With optB88-vdW on rev-vdW-DF2 geometries, we obtain for an ordered monolayer of the silanetriol C6H8O3Si (O-H* + R-Si(OH)3 → O-Si(OH)2R* + H2O, R = phenyl) on hydroxylated α-Al2O3(1-102), with 4.1 terminal OH and 4.1 bridging OH per nm² (4.11 molecules per nm², 2 per cell) (remark: not checked against measurements; the silanes aren't cross-linked; protons moved, so the layer isn't quite the equation's product) a reaction energy per molecule (from the uncoated surface and the gas, negative if favourable) of -2.53 eV.
With harmonic transition-state theory on r²SCAN+rVV10//rev-vdW-DF2, we obtain for the decomposition of surface-bound Al(CH₃)₂Cl to surface-bound Al(CH₃)₂ and Cl on Al-terminated RuAl(100) bearing an EtCp precoverage of 2.5 per nm² (1.61 nm² surface supercell) (remark: the same calculation in rev-vdW-DF2 missed its lab check on clean surfaces' barriers; the saddle has no imaginary mode on a rigid slab; the layer rearranges into a higher form than its reference, and a lower one may exist; the search may have missed a lower arrangement of the layer; any barrier to entering the layer is left out; may be too fast, as any rise to the separated fragments isn't counted) a log10 of the reaction probability per collision from the gas (300 °C, if the layer doesn't block it) of -2.3.
With PBEsol on rescaled r²SCAN geometries, we obtain for iodine trapped by the titanium vacancy in orthorhombic titanium disilicide (space group Cmcm, orthorhombic) (remark: not checked against measurements; the lowest interstitial has a host atom off its site, which may take a high barrier to reach; the small cell strains the interstitial, raising its energy) a log10 of the vacancies per host atom needed to trap half of the I (100 °C) of -50.2, a log10 of the vacancies per host atom needed to trap half of the I (400 °C) of -28.0 and a log10 of the vacancies per host atom needed to trap half of the I (800 °C) of -17.7.
With HSE06 on r²SCAN geometries, we obtain for an O atom (bonded to 1 Ga and 3 Zn at 1.87 to 2.06 Å) (the higher in coupling of 2 such) in amorphous Ga-Zn-O with Ga:Zn = 1:2 (defect-free, melt-quenched sample 6) (remark: such values missed their lab check; a learned potential made the glass) a quadrupole coupling C_Q of ¹⁷O of 3.17 MHz.
Calculations on Ti_Zr substitutional defect in amorphous Ru₅₀Zr₅₀ (averaged over sites) with RPBE on r²SCAN geometries (remark: not checked against measurements; a learned potential made the glass; only 1 site gave a value; sites were chosen for an easy hop of the host's atom) yield a binding energy to a neighbouring Zr vacancy (positive if they attract) of -0.14 eV and a barrier to hop into a neighbouring Zr vacancy of 0.35 eV.
Calculations on a pair made of a La atom occupying a Zr lattice site and a C atom occupying an O lattice site (La_Zr–C_O) in monoclinic zirconium dioxide (space group P2₁/c, monoclinic) (charge +3, at a 3-fold site of O, C1 symmetry, local vibrational mode: the 2nd highest of 3, an asymmetric O-C-O stretch) with r²SCAN (remark: its lab check passed, but had no case like this; the structure may be metastable in r2SCAN) yield an isotope shift of the harmonic wavenumber (¹³C in place of ¹²C at the defect's C) of -30.5 cm-1.
With r²SCAN+rVV10, we obtain for the band of the O-H stretch of OH bonded to Ga and In (mixed with the O-H stretch of OH bonded to two Zn; one mode per cell) at the reacting site after the step O-H* + O-SiH3* → (O)2SiH2* + H2 (earlier: SiH3(NiPr2) binds at O-H and loses NiPr2 as HNiPr2) on amorphous InGaZnO4 with 6.9 OH per nm² (1.2 nm² cell) (remark: not checked against measurements; one small patch, and a learned potential made the glass; the product may have lower forms) an infrared intensity (per cell, field normal to the surface) of 1.3 km/mol.
With PBEsol (partly with r²SCAN force constants) + T-matrix, we obtain for a Cu atom occupying a C lattice site (Cu_C) in 4H-silicon carbide (space group P6₃mc, hexagonal) (4H polytype, Cu displaced from the quasi-cubic C site, q = +3) (remark: not checked against measurements; the defect's scattering is probably a little low; a charged defect's resonance can depend on the cell's size; from a small supercell, whose images affect the defect strongly) a lowest resonant phonon-scattering frequency (sharp or broad, from the scattering phase shifts) of 2.9 THz.